Relaxed structures from a DFT study of these cases:
- the step along [1-10] on the (110) surface of Ir (Fm-3m); unreconstructed, one layer high
- the step along [1-12] on the (110) surface of Ir (Fm-3m); unreconstructed, one layer high
- the step along [001] on the (110) surface of Ir (Fm-3m); unreconstructed, one layer high

They can include metastable forms, forms that only their symmetry keeps from distorting, and reference structures, such as a clean host or a free molecule. Many lattices were held, and may come from another functional.

A slab (46 Ir atoms), relaxed in PBEsol:
46
Lattice="3.8354 0 0 1.9177 9.5885 0 0 0 29.3" pbc="T T F"
Ir 1.918 6.762 6.193
Ir 1.918 9.389 6.553
Ir 3.835 2.479 6.92
Ir 3.835 5.196 7.219
Ir 3.835 7.89 7.512
Ir 1.918 0.988 7.909
Ir 1.918 3.653 8.255
Ir 1.918 6.311 8.722
Ir 1.918 9.008 9.125
Ir 3.835 2.091 9.501
Ir 3.835 4.768 9.877
Ir 3.835 7.462 10.249
Ir 1.918 0.573 10.639
Ir 1.918 3.266 11.002
Ir 1.918 5.948 11.382
Ir 1.918 8.639 11.758
Ir 3.835 1.734 12.138
Ir 3.835 4.419 12.533
Ir 3.835 7.098 12.927
Ir 1.918 0.189 13.316
Ir 1.918 2.872 13.691
Ir 1.918 5.556 14.085
Ir 1.918 8.244 14.461
Ir 3.835 1.344 14.839
Ir 3.835 4.033 15.215
Ir 3.835 6.716 15.609
Ir 3.835 9.4 15.984
Ir 1.918 2.491 16.373
Ir 1.918 5.169 16.767
Ir 1.918 7.854 17.162
Ir 3.835 0.949 17.542
Ir 3.835 3.641 17.918
Ir 3.835 6.323 18.298
Ir 3.835 9.016 18.661
Ir 1.918 2.126 19.051
Ir 1.918 4.821 19.423
Ir 1.918 7.497 19.799
Ir 3.835 0.581 20.175
Ir 3.835 3.278 20.578
Ir 3.835 5.935 21.045
Ir 3.835 8.601 21.391
Ir 1.918 1.698 21.788
Ir 1.918 4.392 22.081
Ir 1.918 7.109 22.38
Ir 3.835 0.2 22.747
Ir 3.835 2.826 23.107

A slab (34 Ir atoms), relaxed in PBEsol:
34
Lattice="3.8354 0 0 1.9177 9.5885 0 0 0 24.7" pbc="T T F"
Ir 1.918 3.69 6.19
Ir 1.918 6.322 6.551
Ir 1.918 9.003 6.919
Ir 3.835 2.129 7.214
Ir 3.835 4.823 7.503
Ir 3.835 7.509 7.906
Ir 1.918 0.581 8.265
Ir 1.918 3.237 8.73
Ir 1.918 5.933 9.131
Ir 1.918 8.607 9.505
Ir 3.835 1.698 9.877
Ir 3.835 4.394 10.244
Ir 3.835 7.092 10.634
Ir 1.918 0.196 11.012
Ir 1.918 2.881 11.387
Ir 1.918 5.569 11.768
Ir 1.918 8.247 12.149
Ir 3.835 1.341 12.551
Ir 3.835 4.02 12.932
Ir 3.835 6.708 13.313
Ir 3.835 9.392 13.688
Ir 1.918 2.497 14.066
Ir 1.918 5.195 14.456
Ir 1.918 7.891 14.823
Ir 3.835 0.981 15.195
Ir 3.835 3.655 15.569
Ir 3.835 6.352 15.97
Ir 3.835 9.007 16.435
Ir 1.918 2.08 16.794
Ir 1.918 4.766 17.197
Ir 1.918 7.459 17.486
Ir 3.835 0.585 17.781
Ir 3.835 3.266 18.149
Ir 3.835 5.898 18.51

A slab (73 Ir atoms), relaxed in PBEsol:
73
Lattice="3.8354 0 0 1.9177 14.9777 0 0 0 29.7" pbc="T T F"
Ir 1.918 7.669 6.182
Ir 1.918 10.308 6.412
Ir 1.918 12.996 6.645
Ir 3.835 0.731 6.883
Ir 3.835 3.433 7.121
Ir 3.835 6.154 7.282
Ir 3.835 8.861 7.449
Ir 3.835 11.559 7.713
Ir 3.835 14.244 7.926
Ir 1.918 1.974 8.162
Ir 1.918 4.665 8.403
Ir 1.918 7.346 8.729
Ir 1.918 10.065 8.998
Ir 1.918 12.763 9.239
Ir 3.835 0.481 9.473
Ir 3.835 3.169 9.715
Ir 3.835 5.862 9.958
Ir 3.835 8.574 10.197
Ir 3.835 11.288 10.454
Ir 3.835 13.995 10.694
Ir 1.918 1.719 10.933
Ir 1.918 4.425 11.158
Ir 1.918 7.124 11.406
Ir 1.918 9.828 11.65
Ir 1.918 12.528 11.891
Ir 3.835 0.252 12.129
Ir 3.835 2.952 12.373
Ir 3.835 5.651 12.632
Ir 3.835 8.348 12.884
Ir 3.835 11.048 13.146
Ir 3.835 13.747 13.386
Ir 1.918 1.467 13.625
Ir 1.918 4.171 13.859
Ir 1.918 6.871 14.12
Ir 1.918 9.573 14.365
Ir 1.918 12.273 14.606
Ir 0 0 14.85
Ir 3.835 2.704 15.094
Ir 3.835 5.405 15.335
Ir 3.835 8.107 15.58
Ir 3.835 10.807 15.841
Ir 3.835 13.51 16.075
Ir 1.918 1.231 16.314
Ir 1.918 3.929 16.554
Ir 1.918 6.63 16.816
Ir 1.918 9.327 17.068
Ir 1.918 12.026 17.327
Ir 1.918 14.726 17.571
Ir 3.835 2.45 17.809
Ir 3.835 5.15 18.05
Ir 3.835 7.853 18.294
Ir 3.835 10.553 18.542
Ir 3.835 13.259 18.767
Ir 1.918 0.983 19.006
Ir 1.918 3.69 19.246
Ir 1.918 6.404 19.503
Ir 1.918 9.116 19.742
Ir 1.918 11.809 19.985
Ir 1.918 14.497 20.227
Ir 3.835 2.215 20.461
Ir 3.835 4.913 20.702
Ir 3.835 7.631 20.971
Ir 3.835 10.313 21.297
Ir 3.835 13.004 21.538
Ir 1.918 0.734 21.774
Ir 1.918 3.418 21.987
Ir 1.918 6.116 22.251
Ir 1.918 8.823 22.418
Ir 1.918 11.545 22.579
Ir 1.918 14.247 22.817
Ir 3.835 1.982 23.055
Ir 3.835 4.67 23.288
Ir 3.835 7.309 23.518

A slab (53 Ir atoms), relaxed in PBEsol:
53
Lattice="3.8354 0 0 1.9177 14.9777 0 0 0 24.8" pbc="T T F"
Ir 1.918 4.713 6.182
Ir 1.918 7.362 6.406
Ir 1.918 10.054 6.643
Ir 1.918 12.767 6.885
Ir 3.835 0.489 7.125
Ir 3.835 3.208 7.278
Ir 3.835 5.917 7.437
Ir 3.835 8.612 7.704
Ir 3.835 11.3 7.927
Ir 3.835 14.005 8.19
Ir 1.918 1.72 8.423
Ir 1.918 4.397 8.742
Ir 1.918 7.116 9.002
Ir 1.918 9.814 9.241
Ir 1.918 12.512 9.478
Ir 3.835 0.223 9.718
Ir 3.835 2.917 9.958
Ir 3.835 5.631 10.192
Ir 3.835 8.342 10.45
Ir 3.835 11.047 10.692
Ir 3.835 13.748 10.954
Ir 1.918 1.48 11.167
Ir 1.918 4.179 11.414
Ir 1.918 6.877 11.653
Ir 1.918 9.578 11.899
Ir 1.918 12.278 12.142
Ir 0 0 12.4
Ir 3.835 2.699 12.658
Ir 3.835 5.4 12.901
Ir 3.835 8.101 13.147
Ir 3.835 10.799 13.386
Ir 3.835 13.498 13.633
Ir 1.918 1.229 13.846
Ir 1.918 3.93 14.108
Ir 1.918 6.636 14.35
Ir 1.918 9.347 14.608
Ir 1.918 12.06 14.842
Ir 1.918 14.755 15.082
Ir 3.835 2.466 15.322
Ir 3.835 5.163 15.559
Ir 3.835 7.861 15.798
Ir 3.835 10.581 16.058
Ir 3.835 13.258 16.377
Ir 1.918 0.972 16.61
Ir 1.918 3.678 16.873
Ir 1.918 6.366 17.096
Ir 1.918 9.06 17.363
Ir 1.918 11.77 17.522
Ir 1.918 14.489 17.675
Ir 3.835 2.211 17.915
Ir 3.835 4.923 18.157
Ir 3.835 7.615 18.394
Ir 3.835 10.264 18.618
